First-principles data

* amorphous Al2O3 with 7.2 OH/nm², (dimethylamino)dimethyl(octyl)silane adsorbed, cell footprint 2.22 nm²: r2SCAN+rVV10 (remark: crowded by its periodic images; one patch of a glass that a learned potential made; the slab has a lower form) d_min(N_molecule–Al_surface) 2.11 Å, relative lengthening of the molecule's most elongated Si-N bond upon adsorption 6 %, net Bader charge of the adsorbed molecule 0.02 e